{"formula": "clean W(110) compared with amorphous SiO2 with an OH density of 4.1 nm⁻²", "case": "initial uptake of tetrakis(ethylmethylamido)hafnium after the inhibitor acetylacetone (enol) (100 Pa; a full layer wherever it stays), precursor partial pressure 10 Pa", "xc": "transition-state theory on r²SCAN+rVV10 (no better than guessing on published processes)", "remark": "this method missed its lab check on sticking probabilities; first steps on ideal surfaces, not a film's selectivity; one patch of a glass that a learned potential made; the slab has a lower form; this approach missed its lab check on selectivity; uptake on SiO2 may be too high", "log10 uptake rate on W(110) minus log10 uptake rate on SiO2 at 150 °C": -23.7, "log10 uptake rate on W(110) minus log10 uptake rate on SiO2 at 250 °C": -21.4, "log10 uptake rate on W(110) minus log10 uptake rate on SiO2 at 350 °C": -19.7}